- Fe4CoAl5 (P4/mmm): r2SCAN magnetic moment per atom 0.00 μB/atom